Calculated properties

Within r2SCAN, Pb3Be2S5 (R-3m) is found to have a ΔEf of -0.48 eV per atom.

Within LDA, Mo2RhNi (Pmmm, no. 47) (remark: without LO-TO splitting) is found to have a highest phonon wavenumber at q = 0 (without LO–TO splitting) of 251 cm^-1.

ordered In0.2Al0.8Sb (Imm2, no. 44) was studied in r2SCAN, where its directional harmonic mean hole mass ⟨1/mh*⟩⁻¹ equals 0.203 m_0.

TaMo5 (Cmmm, no. 65) (+2% biaxial strain in the (001) plane) was studied in HSE06 (remark: doubtful), where its strain energy Es equals 16.52 meV atom⁻¹.